Calculations on the reaction [CHO2]* + MoO2Cl2 → Cl* + [CHO2]MoO2Cl* at a full inhibitor layer of HCOOH (bound by HCOOH + OH* → CHO2* + H2O; 4.5 per nm²), less one molecule per cell, on amorphous Al$_{2}$O$_{3}$ with 7.2 OH/nm² (surface cell area 1.11 nm², p = 10 Pa) with transition-state theory on HSE06-D3(BJ)//r²SCAN+rVV10 (remark: not checked against measurements; one patch of a glass that a learned potential made; other bonds change too; the product can fall back, so it assumes a further step that takes 1 s; the slab has a lower form; with estimated vibrations) yield a log10 of the net rate per site in s⁻¹ at 250 °C, ignoring competing reactions of -9.6, a log10 of the net rate per site in s⁻¹ at 400 °C, ignoring competing reactions of -10.5 and a log10 of the net rate per site in s⁻¹ at 550 °C, ignoring competing reactions of -11.0.
With transition-state theory on optB88-vdW//r²SCAN+rVV10, we obtain for the reaction OctSH → C8H17S* + H* (by C-H scission; OctSH = 1-octanethiol) on bare Ru(0001) surface (surface cell area 1.57 nm², p = 10 Pa) (remark: r2SCAN+rVV10 missed its lab check on sticking probabilities; assumes that the H is carried off; crowded by its periodic images; with estimated vibrations) a log10 of the net rate per site in s⁻¹ at 150 °C, ignoring competing reactions of 3.5, a log10 of the net rate per site in s⁻¹ at 250 °C, ignoring competing reactions of 4.2, a log10 of the net rate per site in s⁻¹ at 350 °C, ignoring competing reactions of 4.2 and a log10 of the net rate per site in s⁻¹ at 450 °C, ignoring competing reactions of 4.2.
With transition-state theory on rev-vdW-DF2//r²SCAN+rVV10, we obtain for the reaction N-H* + Ru(EtCp)(dmpd) → N-Ru(EtCp)* + Hdmpd (Ru(EtCp)(dmpd) = (2,4-dimethylpentadienyl)(ethylcyclopentadienyl)ruthenium) at a full inhibitor layer of acetic acid (bound by AcOH + NH2* → C2H3O2* + NH3; 4.3 per nm²), less one molecule per cell, on amorphous Si$_{3}$N$_{4}$ surface with 4.3 NH$_{2}$ nm⁻² and 4.3 NH nm⁻² (surface cell area 1.16 nm², p = 10 Pa) (remark: not checked against measurements; from a constrained structure, not a true saddle; its edge-sharing tetrahedra may be unusually reactive; one patch of a glass that a learned potential made; the slab has a lower form; with estimated vibrations) a log10 of the net rate per site in s⁻¹ at 150 °C, ignoring competing reactions of -28.9, a log10 of the net rate per site in s⁻¹ at 250 °C, ignoring competing reactions of -23.6 and a log10 of the net rate per site in s⁻¹ at 350 °C, ignoring competing reactions of -19.9.
With transition-state theory on rev-vdW-DF2//r²SCAN+rVV10, we obtain for the reaction Ru(tmm)(CO)3 → Ru(tmm)(CO)3* (between the inhibitors; Ru(tmm)(CO)3 = tricarbonyl(trimethylenemethane)ruthenium) at a full inhibitor layer of (dimethylamino)trimethylsilane (bound by SiMe3(NMe2) → SiC5H14N* + ½ H2; 2.0 per nm²) on bare W(110) surface (surface cell area 1.48 nm², p = 10 Pa) (remark: not checked against measurements; from a constrained structure, not a true saddle; the top may be a constrained point on the way into the layer; with estimated vibrations) a log10 of the net rate per site in s⁻¹ at 150 °C, ignoring competing reactions of -18.8, a log10 of the net rate per site in s⁻¹ at 250 °C, ignoring competing reactions of -15.5 and a log10 of the net rate per site in s⁻¹ at 350 °C, ignoring competing reactions of -13.3.
Calculations on the reaction C6H15OSi* + H* → C6H16OSi at a full inhibitor layer of (tert-butyl)(dimethylamino)dimethylsilane (bound by SiMe2(tBu)(NMe2) + H* → SiC6H15* + C2H7N; 2.1 per nm²) on amorphous SiO$_{2}$ with 4.1 OH/nm² (1.45 nm² supercell) with transition-state theory on rev-vdW-DF2//r²SCAN+rVV10 (remark: r2SCAN+rVV10 missed its lab check on layers' densities and losses; one patch of a glass that a learned potential made; the adsorbed product is no minimum; the loss may only thin the layer; the products lie above the transition state; the slab has a lower form) yield a log10 of the net rate per site in s⁻¹ at 150 °C, ignoring competing reactions of -5.1, a log10 of the net rate per site in s⁻¹ at 250 °C, ignoring competing reactions of -0.4, a log10 of the net rate per site in s⁻¹ at 350 °C, ignoring competing reactions of 2.7 and a log10 of the net rate per site in s⁻¹ at 450 °C, ignoring competing reactions of 4.5.
Calculations on the reaction IiPr → C9H15N2* + H* (by C-H scission, with the H going to the surface's N; IiPr = 1,3-diisopropylimidazol-2-ylidene) on bare (100) face of TiN (surface cell area 1.16 nm², p = 10 Pa) with transition-state theory on rev-vdW-DF2//r²SCAN+rVV10 (remark: this method missed its lab check on sticking probabilities; crowded by its periodic images; the product can fall back, so it assumes a further step that takes 1 s; with estimated vibrations) yield a log10 of the net rate per site in s⁻¹ at 150 °C, ignoring competing reactions of -10.3, a log10 of the net rate per site in s⁻¹ at 250 °C, ignoring competing reactions of -8.6, a log10 of the net rate per site in s⁻¹ at 350 °C, ignoring competing reactions of -9.0 and a log10 of the net rate per site in s⁻¹ at 450 °C, ignoring competing reactions of -9.8.
Calculations on the reaction C3H9OSi* + H* → C3H10OSi at a full inhibitor layer of hexamethyldisilazane (bound by SiMe3(NHSiMe3) + H* → SiC3H9* + SiC3H11N; 2.5 per nm²) on amorphous HfO$_{2}$ with 6.7 OH/nm² (1.19 nm² supercell) with transition-state theory on optB88-vdW//r²SCAN+rVV10 (remark: r2SCAN+rVV10 missed its lab check on layers' densities and losses; one patch of a glass that a learned potential made) yield a log10 of the net rate per site in s⁻¹ at 150 °C, ignoring competing reactions of -7.5, a log10 of the net rate per site in s⁻¹ at 250 °C, ignoring competing reactions of -2.6, a log10 of the net rate per site in s⁻¹ at 350 °C, ignoring competing reactions of 0.7 and a log10 of the net rate per site in s⁻¹ at 450 °C, ignoring competing reactions of 3.0.